Simulation summary

* wurtzite ZnO with 4.17% Mg on the cation sublattice, zero external stress, single Zn₄₆Mg₂O₄₈ SQS cell, lowest-lying free (unconstrained) switching path found, 48-f.u. cell: HSE06 on r2SCAN+rVV10 geometries (remark: not checked against measurements) polarization switching barrier 52.4 meV per formula unit
* polar orthorhombic (Pca21) HfO2 with Dy on 12.5% of the cation sites and compensating vacancies on 3.12% of the O sites, stress-free, one quasi-random Hf28Dy4O62 cell, uniform polarization reversal with oxygen crossing the cation planes, through Pbcm: r2SCAN+rVV10 (remark: not checked against measurements) polarization switching barrier 180.6 meV per formula unit, energy of the polarization-reversed state with respect to the starting state, for a fixed dopant arrangement 24.0 meV per formula unit, switched charge density along c divided by two (Ps) 69.7 μC/cm2
* wurtzite GaN with 8.33% La on the cation sublattice, Ga₄₄La₄N₄₈ SQS (one configuration), (0001) film strained biaxially by 0%, homogeneous +P to -P or reverse switching through the layered hexagonal structure: LDA (remark: not checked against measurements) polarization switching barrier 506.9 meV per formula unit, energy of the polarization-reversed state with respect to the starting state, for a fixed dopant arrangement 1.2 meV per formula unit, switched charge density along c divided by two (Ps) 128.6 μC/cm2
* HfO₂ (Pca2₁), (001)-oriented layer strained biaxially by +2%, whole-crystal polarization flip where former spacer layers turn polar and former polar layers turn into spacers: HSE06 on r2SCAN+rVV10 geometries (remark: not checked against measurements; the path passes a structure below both polar states; may be too low, as this method's own top may lie elsewhere) polarization switching barrier 18.4 meV per formula unit
* polar orthorhombic (Pca21) Hf₀.₅Zr₀.₅O₂ with C on 3.12% of the cation sites, fully relaxed, one Zr₁₆Hf₁₅CO₆₄ SQS, uniform switching through the tetragonal P4_2/nmc structure: HSE06 on r2SCAN+rVV10 geometries (remark: not checked against measurements; the tetragonal structure is distorted) polarization switching barrier 89.8 meV per formula unit
* wurtzite AlN with B on 4.17% of the cation sites, (0001) film at +1% biaxial strain, one quasi-random Al46B2N48 cell, uniform polarization reversal through the layered hexagonal structure: PBEsol (remark: not checked against measurements) polarization switching barrier 327.2 meV per formula unit, energy of the polarization-reversed state with respect to the starting state, for a fixed dopant arrangement 0.0 meV per formula unit
* polar Pca2₁ phase of HfO₂ with 12.5 cat.% Al and F on 6.25% of anion sites, zero external stress, single Hf₂₈Al₄O₆₀F₄ SQS cell, lowest-lying free (unconstrained) switching path found, 32-f.u. cell: LDA (remark: not checked against measurements; a more distorted form of the stress-free polar phase is lower) polarization switching barrier 38.6 meV per formula unit
* polar orthorhombic ZrO₂ (space group 29) with cation-site Pb at 9.38% and compensating O vacancies on 4.69% of the O sublattice, zero external stress, single Zr₂₉Pb₃O₆₁ SQS cell, lowest-lying free (unconstrained) switching path found, 32-f.u. cell: r2SCAN+rVV10 (remark: not checked against measurements) polarization switching barrier 40.6 meV per formula unit
* wurtzite GaN doped with 33.3% Sc on the cation sites, with the dopants aligned in continuous columns along the c axis, zero stress, Ga₃₂Sc₁₆N₄₈ supercell, homogeneous polarization switching via the layered hexagonal phase: LDA (remark: not checked against measurements) polarization switching barrier 192.3 meV per formula unit, energy of the polarization-reversed state with respect to the starting state, for a fixed dopant arrangement -0.1 meV per formula unit
* orthorhombic Pca2_1 ZrO₂ doped with Sn on 6.25% of the cation sites, with uncompensated vacancies on 1.56% of the O sites, fully relaxed, one Zr₃₀Sn₂O₆₃ SQS, uniform switching through the tetragonal P4_2/nmc structure: LDA (remark: not checked against measurements) polarization switching barrier 37.3 meV per formula unit, energy of the polarization-reversed state with respect to the starting state, for a fixed dopant arrangement 27.4 meV per formula unit, switched charge density along c divided by two (Ps) 50.7 μC/cm2
* wurtzite Al₀.₇₅Sc₀.₂₅N with 8.33% La on the cation sublattice, Al₃₂Sc₁₂La₄N₄₈ SQS (one configuration), (0001) film strained biaxially by -1%, homogeneous +P to -P or reverse switching through the layered hexagonal structure: r2SCAN+rVV10 (remark: not checked against measurements) polarization switching barrier 409.6 meV per formula unit, energy of the polarization-reversed state with respect to the starting state, for a fixed dopant arrangement 22.1 meV per formula unit, switched charge density along c divided by two (Ps) 116.2 μC/cm2
* polar orthorhombic (Pca21) Hf₀.₅Zr₀.₅O₂ with Ce on 6.25% of the cation sites, (001) thin film, in-plane biaxial strain +1%, one Hf₁₅Zr₁₅Ce₂O₆₄ quasirandom supercell, homogeneous ferroelectric switching with the path passing through the tetragonal polymorph: r2SCAN+rVV10 (remark: not checked against measurements; the tetragonal structure is no minimum here, so the path may pass by others) polarization switching barrier 54.4 meV per formula unit, energy of the polarization-reversed state with respect to the starting state, for a fixed dopant arrangement 3.0 meV per formula unit, switched charge density along c divided by two (Ps) 47.9 μC/cm2
* polar orthorhombic Hf₀.₅Zr₀.₅O₂ (space group 29) with cation-site Sc at 6.25% and compensating O vacancies on 1.56% of the O sublattice, (001) thin film, in-plane biaxial strain -1%, one Hf₁₅Zr₁₅Sc₂O₆₃ quasirandom supercell, homogeneous ferroelectric switching with the path passing through the tetragonal polymorph: LDA (remark: not checked against measurements) polarization switching barrier 41.3 meV per formula unit, energy of the polarization-reversed state with respect to the starting state, for a fixed dopant arrangement 5.9 meV per formula unit, switched charge density along c divided by two (Ps) 55.0 μC/cm2
* polar orthorhombic (Pca21) Hf0.5Zr0.5O2 with W on 6.25% of the cation sites and compensating vacancies on 3.12% of the cation sites, stress-free, one quasi-random Zr15Hf14W2O64 cell, uniform polarization reversal with the polar and spacer layers swapping roles: r2SCAN (remark: not checked against measurements; another path to the same state is lower) polarization switching barrier 60.4 meV per formula unit
* polar orthorhombic HfO₂ (space group 29) with cation-site Mg at 3.12% and compensating O vacancies on 1.56% of the O sublattice, (001) thin film, in-plane biaxial strain 0%, one Hf₃₁MgO₆₃ quasirandom supercell, homogeneous ferroelectric switching along the polar/spacer layer-exchange path: HSE06 on r2SCAN+rVV10 geometries (remark: not checked against measurements) polarization switching barrier 44.3 meV per formula unit
* wurtzite AlN with 33.3% In on the cation sublattice, (0001) epitaxial film, 0% biaxial strain, alloy modeled by one Al₃₂In₁₆N₄₈ SQS, polarization reversal of 48 formula units along the lowest path found without constraints: r2SCAN+rVV10 (remark: not checked against measurements) polarization switching barrier 95.8 meV per formula unit